Simulation summary

InGa2AlSb4 (space group Ima2, orthorhombic) | DFT (PBEsol) (remark: doubtful: it includes the strain energy of another functional's geometry) | energy of mixing from Ga3AlSb4 and In3AlSb4 in the Amm2 structure: 6.685 meV/atom
In3Ga3Al2Sb8 (space group Cm) | DFT-LDA | energy of mixing from Ga3AlSb4 and In3AlSb4 in the Amm2 structure: 9.115 meV/atom